Simulation summary

SnPbSeTe (Pmc2_1) by rVV10 -> formation energy -0.40 eV per atom
CaAgSi3 (calcium silver silicide) (I4mm) by DFT-r2SCAN -> resistivity from phonons at 300 K (in the basal plane) 21.91 μΩ cm, resistivity from phonons at 300 K (along c) 104.9 μΩ cm, electron-phonon coupling constant λ 0.784, electrons' mean free path at 300 K 6.434 nm
WNbS2Se2 (P3m1) by r2SCAN+D3(BJ) -> formation energy -0.95 eV per atom
MgMoSe4 (magnesium molybdenum selenide) (C2/c) by optB88-vdW (remark: doubtful: it includes the strain energy of another functional's geometry) -> formation energy -0.51 eV per atom
BaZn2GeGa (I4mm) by DFT-PBEsol -> density of states within about 0.2 eV of the Fermi level 0.322 states/eV per atom, shear modulus (Hill average) 39.39 GPa, Young's modulus (Hill average) 96.65 GPa, elastic constant C11 104.5 GPa, elastic constant C12 29.93 GPa, elastic constant C13 42.80 GPa
Nb-W-Mo compound NbW2Mo (F-43m) by SCAN+rVV10 (remark: doubtful) -> density of states within about 0.2 eV of the Fermi level 0.408 states/eV per atom
Ca2MgY3Te3Se3 (Cm) by DFT-HSE06 -> density of states within about 0.4 eV of the Fermi level 0.370 states/eV per atom, energy of mixing from CaYTeSe and MgYTeSe in the R3m structure 8.812 meV/atom
Sc-Pt-In compound ScPt2In (P4/mmm) by DFT-r2SCAN -> volume 17.6 Å³ per atom
Sc-Mg-Ag compound Sc4MgAg (P4/mmm) by DFT-HSE06 -> density of states within about 0.2 eV of the Fermi level 1.112 states/eV per atom
Be2Zn3S2Se3 (R3m) by PET-OMat-S (machine-learned potential) -> formation energy -0.76 eV per atom
SbClBr2 (P1) by HSE06+D3(BJ) -> formation energy -0.88 eV per atom
Ta-Mo compound Ta3Mo (P4/nmm) by MACE-MPA-0 (machine-learned potential) -> volume 17.6 Å³ per atom
V7Rh (Im-3m) by DFT-PBEsol (remark: without LO-TO splitting) -> highest zone-center phonon frequency 300 cm⁻¹
Na4SeS (Pmmn), (2,2) superlattice by DFT-PBEsol -> formation energy -1.05 eV per atom
Sc2PN (P4/mmm), at 1.5 GPa by rVV10 -> density of states within about 0.2 eV of the Fermi level 0.076 states/eV per atom
Cu2ZnSiS3Se (Cm) by DFT-PBEsol (remark: without LO-TO splitting) -> highest zone-center phonon frequency 484 cm⁻¹